{"compound": "clean surface of InGaZnO4 in the amorphous phase", "system": "N atom (in C8H24N4Ta; bonded to 2 C and Ta; N-C 1.45 to 1.46 Å, N-Ta 2.00 Å; one of 2 alike) of the adsorbed product of the step Ta(NMe2)5 → Ta(NMe2)4* + NMe2*, coverage 0.86 per nm²", "method": "PBEsol ΔSCF on r²SCAN+rVV10 geometries", "remark": "not checked against measurements; one small patch, and a learned potential made the glass; the product may have lower forms", "ΔBE(N 1s) referenced to N with 2 C neighbors and one Ta neighbor in gaseous Ta(NMe2)5, 5-atom average [eV]": 0.97}
{"compound": "monoclinic ZrO2", "space_group": "P21/c", "system": "Sr on Zr's site, charge -1, spin 1/2, about C1 symmetry, nucleus: Zr with 7 O at 2.03 to 2.32 Å, 3.92 Å from the atom with the most spin", "method": "DD-PBE0 on HSE06 geometries", "remark": "this charge is never the stable one; the sign means little, as η is near 1", "CQ(⁹¹Zr) [MHz]": -21.4}
{"compound": "wurtzite AlN with Ga on 16.7% of the cation sites and Gd on 16.7% of the cation sites", "system": "stress-free, one quasi-random Al32Ga8Gd8N48 cell, uniform polarization reversal through the layered hexagonal structure", "method": "r²SCAN+rVV10", "remark": "this method missed its lab check; real films switch at far lower fields", "Ec,int from the path's maximum slope, forward direction [MV/cm]": 33.3, "Ec,int from the path's maximum slope, backward direction [MV/cm]": 33.2}
{"compound": "β-silicon nitride", "system": "Ir interstitial, charge +2, spin 1/2, about Ci symmetry, nucleus: Si with 4 N at 1.72 to 1.81 Å, 3.45 Å from the atom with the most spin, mean of 2 alike", "method": "DD-PBE0 on HSE06 geometries", "remark": "the isotropic part lacks core polarization", "A_iso(²⁹Si) [MHz]": 1.71, "b(²⁹Si) (A∥ = a + 2b) [MHz]": -0.29}
{"compound": "pristine Ru(0001)", "system": "O atom (bonded to C) of intact adsorbed Co(CO)3(NO), coverage 0.99 per nm²", "method": "RPBE ΔSCF on r²SCAN+rVV10 geometries", "remark": "not checked against measurements; partly dissociated, with a bond stretched by over 18%; a charge-transfer final state, so the main line may lie higher", "O 1s binding energy shift relative to O bonded to C in gas-phase Co(CO)3(NO) (work function of the adsorbate-free surface added) [eV]": -2.63}
{"compound": "aqueous-phase Ti–N bond scission by F⁻ in the model cluster Ti(OH)3-NHTi(OH)3 for the oxidised surface of titanium nitride", "system": "3 further explicit waters, etchant at 1 mol/L, a path on which the metal first binds the new group", "method": "ωB97M-V/SMD//B3LYP-D4", "remark": "this method missed its lab check; the change with temperature is unreliable; the metal has fewer neighbors than in many solids, so may react far more easily than its film; the metal may hold too few waters; ωB97M-V's barriers on metals are below measured ones; forms with a further bridge, which can be much lower, were left out", "largest free energy barrier at 80 °C measured from the reactants or any preceding minimum [kJ mol⁻¹]": 24.6, "log10 of the pseudo-first-order Eyring rate constant per bond in s⁻¹ at 80 °C and 1 mol/L etchant": 9.2}
{"compound": "Ge solute at the Σ3 (111)[1-10] STGB in fcc Rh", "system": "one solute atom per 0.75 nm²", "method": "DFT-PBEsol", "remark": "the same calculation in r2SCAN missed its lab check", "lowest segregation energy, referenced to a substitutional site in bulk Rh (negative values favour segregation) [eV]": -0.05}
{"compound": "gas-phase reaction AlMeCl2(OH2) → AlMeCl2 + H2O", "method": "a collision-limit estimate on CCSD(T)//PBE0-D3(BJ)", "remark": "not checked against measurements", "log10 of an upper bound on the high-pressure rate constant in s⁻¹ at 200 °C": 7.0, "log10 of an upper bound on the high-pressure rate constant in s⁻¹ at 300 °C": 8.8, "log10 of an upper bound on the high-pressure rate constant in s⁻¹ at 400 °C": 10.0}
{"compound": "SiO2 on fully strained Si0.75Ge0.25(001) (a∥ = a_Si)", "system": "Si dangling bond (backed by two Si and one Ge, a centre of the Pb family) near the interface, 0.9 Å into the Si0.75Ge0.25 from interface 1, total charge 0, reaction: Si• + H2S → Si-SH + H", "method": "DFT (r2SCAN)", "remark": "one path at one site in one model; the released atom ends up bonded, not free; only H's modes are counted, with one too many at the saddle; not checked against measurements", "change in forward barrier height due to zero-point energy, for hydrogen [eV]": -0.097, "zero-point energy contribution to the forward reaction barrier for deuterium [eV]": -0.069, "change in reverse barrier height due to zero-point energy, H case [eV]": -0.075, "ΔZPE of the reverse barrier with deuterium [eV]": -0.053, "ZPE correction to ΔE_rxn with ordinary hydrogen (protium) [eV]": -0.022, "ΔZPE of reaction for D [eV]": -0.015}
{"compound": "amorphous indium zinc oxide (1:5 In:Zn) with one O replaced by Cl", "method": "HSE06 (relaxed in HSE06)", "remark": "a learned potential made the glass; not checked against measurements; the sites that gave a value needn't be typical", "standard deviation σ of the site-resolved reaction energies for filling oxygen vacancies of charge 0 from ½Cl2 to give defects of charge +1 with the Fermi level at the bottom of the conduction band [eV]": 0.28, "standard deviation σ of the site-resolved reaction energies for filling oxygen vacancies of charge +2 from ½Cl2 to give defects of charge +1 with the Fermi level at the bottom of the conduction band [eV]": 0.37}
{"compound": "InAlP2 (P-4m2) containing 1.4×10²¹ C atoms/cm³ in place of 12.5% of the In atoms", "system": "ordered alloy, periodic array of neutral dopants, at the undoped r2SCAN lattice, site symmetry m, no spin-orbit coupling", "method": "DFT (r2SCAN)", "remark": "not checked against measurements; another form is close in energy, and other methods may prefer it", "calculated average energy of the lowest majority-spin dopant band in the gap above the VB edge [eV]": 0.33, "calculated lower band edge of the lowest impurity band in the majority-spin channel inside the gap, above the valence-band top [eV]": 0.16, "calculated upper edge of the lowest majority-spin in-gap impurity band above the VBM [eV]": 0.47, "electron filling of the lowest-lying majority-spin impurity band within the bandgap [%]": 100, "localization on C of the lowest majority-spin impurity band in the gap [%]": 29, "C neighbor projection of the lowest majority-spin in-gap impurity band [%]": 34}
{"compound": "pristine (110) face of RuAl", "system": "ordered monolayer of the sulfonic acid C8H18O3S (R-SO3H → RSO3* + ½ H2, R = octyl), 3.19 molecules per nm², 2 per cell", "method": "optB88-vdW on rev-vdW-DF2 geometries", "remark": "not checked against measurements; r2SCAN+rVV10's magnetism here may be an artefact", "grafting energy per molecule from the vapour onto the ungrafted surface (favourable when negative) [eV]": -2.50}
{"compound": "clean TiO2 anatase (101)", "system": "ordered monolayer of the thiol C11H25NS (R-SH → RS* + H*, R = 11-aminoundecyl, H* on a surface anion), 2.58 molecules per nm², 1 per cell", "method": "BEEF-vdW on rev-vdW-DF2 geometries", "remark": "not checked against measurements; protons moved, so the layer isn't quite the equation's product", "grafting energy per molecule from the vapour onto the ungrafted surface (favourable when negative) [eV]": -1.33}
{"compound": "amorphous indium zinc oxide with an atomic In:Zn ratio of 1:2", "system": "O atom (bonded to 1 In and 3 Zn; 3.71 Å from the defect) at an O vacancy (charge +2; the missing O was bonded to 4 Zn; nearest metals Zn at 2.0 Å, Zn at 2.4 Å, Zn at 2.8 Å, Zn at 2.8 Å and Zn at 3.1 Å)", "method": "HSE06 on r²SCAN geometries", "remark": "such values missed their lab check; a learned potential made the glass; includes a lasting rearrangement of the glass; the sign means little, as η is near 1", "oxygen-17 quadrupolar coupling C_Q [MHz]": -2.65}
{"compound": "gas-phase ligand-exchange reaction SnH3(CH3) + SiH4 → SnH4 + SiH3CH3", "method": "PW6B95-D3(BJ)//ωB97X-D3(BJ)", "remark": "not checked against measurements", "ΔH‡(298 K) relative to separated reactants on the singlet surface [kJ mol⁻¹]": 259.5}
{"compound": "β-gallium oxide", "space_group": "C2/m, monoclinic", "system": "Li dopant on a Ga site paired with a vacant O site, on the Ga site with 4 O neighbours at a mean 1.84 Å and the O site with 3 Ga neighbours at a mean 1.91 Å, net spin 2 μB at charge +2 and 1 μB at charge +1", "method": "hybrid DFT (HSE06)", "remark": "such values missed their lab check", "effective phonon energy ħΩ in charge state +2, along the +2/+1 configuration coordinate [meV]": 34, "lattice relaxation energy in charge state +1, starting from the relaxed structure of charge state +2 [eV]": 1.25, "SHR in charge state +1, from the geometry of charge state +2": 29, "effective phonon energy ħΩ in charge state +1, along the +2/+1 configuration coordinate [meV]": 38}